First-principles data

| Compound | Space group | Case | Method | Remark | Result | experiment |
|---|---|---|---|---|---|---|
| cerium iridium aluminum silicide (CeIrAl<sub>4</sub>Si<sub>2</sub>) | P4/mmm, tetragonal | (101)-oriented surface | r2SCAN meta-GGA | - | electron work function 3.66 eV | - |
| Mn<sub>2</sub>Co intermetallic | Cmcm, orthorhombic | (130)-oriented surface | r2SCAN meta-GGA | - | electron work function 3.89 eV | - |
| holmium manganese carbide (Ho<sub>2</sub>Mn<sub>2</sub>C<sub>3</sub>) | C2/m, monoclinic | - | r2SCAN meta-GGA | 4f moments left out | net magnetization 0.00 μB/atom | - |
| chalcopyrite silver aluminum sulfide | - | - | r2SCAN+rVV10 | - | computed band-gap energy 2.50 eV | band gap 3.13 eV (chalcopyrite) |
| sphalerite zinc telluride | - | carriers: holes, per-atom: 0.1 | DFT (PBEsol) | - | T<sub>c</sub> at a hole doping level of 0.1 per atom 0.0 K; critical temperature for superconductivity in anisotropic theory under p-type doping of 0.1 holes per atom 0.0 K; EPC constant λ for p-type doping of 0.1 holes/atom 0.26; logarithmically averaged phonon frequency ω<sub>ln</sub> for hole doping of 0.1 per atom 9.3 meV | - |
| barium platinum zinc arsenide (Ba<sub>3</sub>Pt<sub>2</sub>Zn<sub>2</sub>As<sub>4</sub>) | C2/m, monoclinic | - | Meep, on r2SCAN | - | polarization extinction ratio (PER) of the wire grid at 365 nm 25.5 dB; transmission of the wire grid at 365 nm 66 % | - |
| X2-scandium oxyorthosilicate | - | - | HSE06 hybrid DFT | - | phonon thermal conductivity in the direction of highest conductivity at 300 K from HSE06 Boltzmann transport calculations 3.49 W/mK | - |
| Nb<sub>3</sub>AuZn intermetallic | I4mm, tetragonal | - | r2SCAN meta-GGA | - | ρ<sub>calc</sub> 10.51 g/cc; E<sub>hull</sub> (compound itself excluded from the hull) 45 meV/atom; cohesive energy 4.94 eV/atom; electronic DOS g(E<sub>F</sub>) 0.51 per eV per atom | - |
| MgCoZn intermetallic | Imma, orthorhombic | - | r2SCAN meta-GGA | - | ρ<sub>calc</sub> 5.70 g/cc; E<sub>hull</sub> (compound itself excluded from the hull) -2 meV/atom; cohesive energy 2.72 eV/atom; electronic DOS g(E<sub>F</sub>) 0.36 per eV per atom | - |
| HP3-silicon disulfide(310) surface | - | - | r2SCAN meta-GGA | - | surface energy 0.69 J/m² | - |
| LaIrIn2 | Pbcm | no spin | r2SCAN meta-GGA | - | mean atomic volume 23.4 A^3/atom | - |
| indium chromium oxide (In<sub>3</sub>CrO<sub>6</sub>) | R-3, rhombohedral | - | r2SCAN+U | - | ρ<sub>calc</sub> 6.68 g/cc | - |
| tungsten molybdenum boride (WMoB) | Fmmm, orthorhombic | (101)-oriented surface | r2SCAN meta-GGA | - | electron work function 4.04 eV | - |
| Fe13Si2 | P-1 | (-211) surface | r2SCAN meta-GGA | - | surface energy 2.35 J/m² | - |
| ZnAlAsS | R3m, rhombohedral | - | strained cells' stresses (r2SCAN+rVV10) | - | longitudinal elastic constant c<sub>l</sub> (input to AMSET) 130 GPa | - |
| barium gallium oxide (Ba<sub>12</sub>Ga<sub>3</sub>O<sub>5</sub>) | Ia-3d, cubic | - | HSE06+D3 | - | computed band-gap energy 0.00 eV | - |
| TaNi<sub>6</sub>In intermetallic | P4/mmm, tetragonal | - | r2SCAN meta-GGA | - | rigidity modulus 100 GPa; elastic modulus (E) 258 GPa | - |
| spinel LiTi<sub>2</sub>O<sub>4</sub> | Fd-3m, cubic | - | r2SCAN meta-GGA | - | absorption length at 30.4 nm (TDDFT) 11.6 nm; absorption length at 58.4 nm (TDDFT) 9.6 nm; R(30.4 nm) from TDDFT 1.11 %; R(58.4 nm) from TDDFT 5.4 % | - |
| potassium sodium gallium arsenide (K<sub>2</sub>NaGaAs<sub>2</sub>) | Ibam, orthorhombic | - | r2SCANh | - | computed band-gap energy 1.84 eV | - |
| Ag2AlBSe4 | I-4 | - | strained cells' stresses (r2SCAN+rVV10) | - | longitudinal elastic constant c<sub>l</sub> (input to AMSET) 86 GPa | - |
| copper manganese vanadium oxide (CuMnVO<sub>4</sub>) | Cmcm, orthorhombic | - | r2SCAN+U+rVV10 | - | rigidity modulus 44 GPa; elastic modulus (E) 118 GPa | - |
| Cd<sub>4</sub>Al<sub>6</sub>O<sub>12</sub>Te | I-43m, cubic | - | DD-r2SCANH with spin-orbit coupling | - | DD-r²SCANH direct–fundamental gap difference E<sub>g</sub>,dir − E<sub>g</sub> 0.00 eV | - |
| MnRh3 | Pm-3m | - | r2SCAN meta-GGA | - | net magnetization 0.00 μB/atom | - |
| ordered In<sub>0.5</sub>Al<sub>0.5</sub>S | P3m1, trigonal | - | r2SCAN with independent particles and HSE06's gap, at long wavelengths | - | static birefringence Δn (IPA) 0.195; independent-particle refractive index in the long-wavelength limit 2.62 | - |
| BiMnInO5 | Pbam | temperature: 300, mass of: In, mass: 27.0 | Boltzmann equation in r2SCAN+U, with In's mass set to 27 | without scattering by spins | average lattice thermal conductivity at 300 K (BTE, r2SCAN+U) with the atomic mass of one element changed 4.04 W/mK; largest eigenvalue of the κ<sub>l</sub> tensor at 300 K (Peierls–Boltzmann equation, r2SCAN+U, mass of one species rescaled) 5.33 W/mK; smallest principal value of the lattice thermal conductivity tensor at 300 K from the Boltzmann transport equation with r²SCAN+U and a modified mass for one element 3.12 W/mK; max/min anisotropy of κ<sub>lat</sub> at 300 K from the r2SCAN+U phonon BTE with mass substitution on one element 1.71; isotopically pure κ<sub>lat</sub> at 300 K (orientational average, phonon BTE, r²SCAN+U, mass substitution on one element) 4.06 W/mK; κ<sub>L</sub> along a at 300 K (r2SCAN+U BTE, one element's mass changed) 3.67 W/mK | - |
| orthorhombic AlCu4Pr(131) | Cmmm | - | r2SCAN meta-GGA | - | electron work function 3.68 eV | - |
| orthorhombic AsClF2 | Ama2 | - | HSEsol | - | mean atomic volume 25.4 A^3/atom | - |
| MgAl<sub>2</sub>SiN<sub>4</sub> | Pmn2<sub>1</sub>, orthorhombic | - | rev-vdW-DF2 | - | net magnetization 0.00 μB/atom | - |
| AlSiTe<sub>3</sub> | P-31m, trigonal | - | HSE06 hybrid DFT | - | computed lowest direct bandgap 1.88 eV | - |
| ordered CdSe<sub>0.5</sub>S<sub>0.5</sub> | P3m1, trigonal | - | the Bethe-Salpeter equation for an X-ray absorption spectrum (on r2SCAN's bands) | - | BSE absorption cross-section at the first S K-edge peak 0.32 Mb | - |
| InAsSe | C2/m | - | r2SCAN+rVV10 | - | bulk modulus B<sub>0</sub> 31 GPa | - |
| ZnInGaO4 | R3m | - | Boltzmann equation in r2SCAN | - | off-diagonal share of the lattice thermal conductivity at 300 K from r2SCAN Boltzmann transport 1.00 %; κ<sub>L</sub>,max/κ<sub>L</sub>,min at 300 K (r2SCAN, BTE) 1.51; lattice thermal conductivity along the least conductive direction at 300 K (BTE, r2SCAN) 16.75 W/mK; mean relative phonon linewidth at 300 K (BTE, r2SCAN) 1.40 %; κ<sub>l</sub>,avg at T = 300 K (r²SCAN) 22.4 W/mK | - |